Computed values

formula; symmetry; case; method; remark; result
aqueous [Sc(H2PO4)(H2O)5]²⁺; -; "octahedral, singlet, ligand bound by 1 phosphoryl O, protonated at phosphoryl O ×2; ligand, in any protonation state: phosphate"; B3LYP-D4/C-PCM with no outer waters; -; "bond length from Sc to the ligand's phosphoryl O 2.003 Å; r_min(Sc–O_water) 2.141 angstrom; longest Sc–water bond distance 2.158 angstrom"
Si3N4 on GaN(1-100); -; mean line of the regular Si atoms inside the amorphous Si3N4 in a stack; PBEsol ΔSCF on HSE06 geometries; one small model of the interface; Si 2p core-level binding energy with respect to the valence band maximum of GaN, calibrated against one experimental line 100.17 eV
wurtzite ZnO; P63mc; F on O's site next to a vacancy of Zn, charge -1, atom: O with 3 Zn at 1.88 to 1.89 Å, 2.1 Å from the defect; HSE06 ΔSCF on r2SCAN geometries; such values missed their lab check; ΔE_B(O 1s) relative to the perfect crystal -1.56 eV
underdense amorphous InGaZnO4 of density 5.24 g/cm³; -; "O atom (bonded to 2 In and 1 Ga; 2.80 Å from the defect) at an O vacancy holding two H (charge 0; as two H on metals; the missing O was bonded to 1 In, 1 Ga and 1 Zn; nearest metals Ga at 1.7 Å, Zn at 1.8 Å, In at 2.7 Å, Zn at 2.8 Å and In at 3.5 Å)"; DFT-r2SCAN; "such values missed their lab check; a learned potential made the glass"; "¹⁷O quadrupolar coupling constant C_Q 5.13 MHz; quadrupolar asymmetry 0.56"
PdAl; P213; Al interstitial (Al_i); r2SCAN + defect scattering theory; "not checked against measurements; may not be converged with the cell's size; another form has nearly the same energy"; Δρ_0/c in the dilute limit 16.5 μΩ cm per at.%
free-standing α-Al2O3 in the corundum structure (R-3c, (10-10) slab, thickness = 12 cation layers); -; indexed on a 4.8 × 4.8 × 13.0 Å cell, with 2 × (O replaced by 2 F) on each face per 62 Å² cell; r2SCAN+rVV10; not checked against measurements; "interlayer separation Δz between cation planes 7 and 8 (plane 1 on the higher-vacuum-level side) 1.366 angstrom; interlayer separation Δz between cation planes 8 and 9 (plane 1 on the higher-vacuum-level side) 1.380 angstrom; interlayer separation Δz between cation planes 9 and 10 (plane 1 on the higher-vacuum-level side) 1.351 angstrom; interlayer separation Δz between cation planes 10 and 11 (plane 1 on the higher-vacuum-level side) 1.423 angstrom; interlayer separation Δz between cation planes 11 and 12 (plane 1 on the higher-vacuum-level side) 1.330 angstrom"
amorphous SiO2 with a surface OH density of 4.1 nm⁻²; -; N atom (bonded to 2 C and Hf, and to Si of the surface) of intact adsorbed Hf(NEtMe)4, coverage 0.69 per nm²; HSE06 ΔSCF on r2SCAN+rVV10 geometries; "not checked against measurements; one small patch, and a learned potential made the glass; the surface is metastable, as it has a lower form; at best metastable, as a reacted form is lower"; change in N 1s binding energy from its value for N bonded to 2 C and one Hf in tetrakis(ethylmethylamido)hafnium(IV) vapour 1.72 eV
bare Ru(0001); -; "reaction MoCl5 → MoCl4* + Cl* at a full inhibitor layer of trimethoxy(propyl)silane (bound by Si(nPr)(OMe)3 → SiC6H15O3* + ½ H2; 1.9 per nm²), less one molecule per cell,, 1.57 nm² cell, gas at 10 Pa"; transition-state theory on rev-vdW-DF2//r2SCAN+rVV10; "not checked against measurements; with estimated vibrations"; "Arrhenius activation energy of the reaction from the adsorbed state at 400 °C 0.22 eV; log10 of the first-order rate constant for reaction of the adsorbed species, in s⁻¹, at 400 °C 11.5; lg(r_f / s⁻¹) per site, reverse reaction excluded, T = 400 °C 4.1"
atomic Br adsorbate on dimer-reconstructed Si(100)-(2×1) carrying one Cl per dimer atom; -; coverage 0.85 per nm²; rev-vdW-DF2//r2SCAN+rVV10; "not checked against measurements; a bond of the surface opens"; "binding energy to the surface (negative if bound) -0.97 eV; E_ads (vs. ½ Br2) 0.27 eV"
gas-phase dissociative ionization e⁻ + GeH2Me → GeH2⁺ (as loosely held pieces) + CH3 + 2 e⁻; -; -; PBE0-D3(BJ)//ωB97X-D3(BJ); not checked against measurements; E_th (thermochemical, 0 K) 11.03 eV
Ta(Hf) substitutional point defect at the 180° domain wall with (010) wall plane in FE orthorhombic Pca2_1 HfO2; -; with the tetragonal pattern kept and the polar layers in register, charge +1, defect at (0, 0, 0) of the non-polar parent's cell, one defect per 53 Å² of wall, wall moving with oxygen staying in its cation tetrahedron; HSE06 on r2SCAN+rVV10 geometries; "not checked against measurements; uncorrected for its images' field, which can attract the wall"; "energy barrier for the domain wall to step through the defect in the easier direction 0.405 eV; activation energy for the domain wall to step through the defect (harder direction) 0.450 eV; highest overall energy barrier for domain-wall motion past the defect in the easier direction 0.466 eV; overall activation energy for the domain wall to cross the defect, harder direction 0.466 eV"
amorphous-phase Zr2Al2O7; -; reaction Zr-O + H2O → Zr-OH + H-O of one molecule with one Zr-O bond, at one 2.18 Å bond picked for a low transition state, with the attacked Zr bonded to 6 O, and the leaving O to 3 Zr at angles of 104° and 133° to the bond; r2SCAN on r2SCAN+rVV10 geometries; "the same calculation in r2SCAN+rVV10 missed its lab check on reaction energies; a learned potential made the glass; other bonds change too; the search is unsure in glasses with a metal; the attacked bond doesn't fully break"; reaction energy ΔE referenced to the isolated molecule and the bare glass, negative if favorable -0.24 eV